DFT results

According to r2SCAN, hexagonal TiNi6Al (space group P-6m2) has a mean atomic volume of 11.2 Å³/atom.
According to r2SCAN, cubic Ba2CuNbO6 (space group Fm-3m) has a magnetic moment of 0.00 μB per atom.